First-principles data

[PBE+rVV10L+U] Cs2PdAuF6 (space group Fm-3m): average DOS within approximately ±0.2 eV of the Fermi level = 0.312 states/eV per atom
[r2SCAN+rVV10+SOC] NbMoS4 (space group Cm): average DOS within approximately ±0.2 eV of the Fermi level = 0.426 states/eV per atom